According to r²SCAN+rVV10, Rb2K2HgSb2 (space group R-3m) has a √⟨u_c²⟩ of Rb at 298 K of 0.258 Å, a root-mean-square displacement of rubidium perpendicular to the c axis at 298 K of 0.173 Å, a √⟨u_c²⟩ of K at 298 K of 0.172 Å, a root-mean-square displacement of potassium perpendicular to the c axis at 298 K of 0.195 Å, a √⟨u_c²⟩ of Hg at 298 K of 0.149 Å and a root-mean-square displacement of mercury perpendicular to the c axis at 298 K of 0.172 Å.